Task: estimate the DD-PBE0 result for a substitutional nitrogen impurity (N_O) in amorphous In-Ga-Zn-O of composition In:Ga:Zn = 10:1:1 (O site with d(O–Ga) = 1.83 Å, d(O–Zn) = 1.94 Å, d(O–In) = 2.13 Å in the defect-free cell) (remark: a learned potential made the glass; not checked against measurements, and a related check on crystals missed; a single hole may be bound too weakly; one site in one model; may include the glass's own relaxation).
Answer: donor ionization energy (+/0) 0.77 eV, charge-state transition level (0/-) under the CBM 0.17 eV, charge-state transition level (+/0) referenced to the VBM 2.05 eV and acceptor ionization energy (0/-) 2.64 eV

Q: What does scalar-relativistic LDA give for a pair of neutral Ba and W atoms in vacuum (lowest state found, E(AB) − E(A) − E(B)) (remark: not checked against measurements; lacks spin-orbit coupling, which matters here)?
A: The E_int at R = 2 Å is 0.698 eV, the E_int at R = 2.2 Å is -1.126 eV, the E_int at R = 2.4 Å is -1.917 eV and the E_int at R = 2.6 Å is -2.135 eV.

Q: What does r2SCAN give for B at the Σ7 (21-30)[0001] symmetric tilt grain boundary in hcp Ru (one solute atom per 0.61 nm²) (remark: only its sign was checked against measurements; the host has moments that may be an artifact)?
A: The change in ideal work of separation per segregant atom, Rice-Wang thermodynamic model, segregant at its most favourable site on either fracture surface (negative if embrittling) is 0.13 eV and the Δ(2γ_int), solute at its most stable site on either fracture surface is 0.03 J m⁻².

Q: What does r²SCAN+rVV10//rev-vdW-DF2 give for Mo(N(CH3)2)4 adsorbed on Mo(110) precovered with 3.4 C2H5 per nm² (lateral cell area: 1.75 nm²) (remark: the same calculation in rev-vdW-DF2 missed its lab check on clean surfaces; an adsorbed state may be short-lived)?
A: The change in adsorbate binding energy from the clean surface (positive = weakened, negative = strengthened) is 1.74 eV.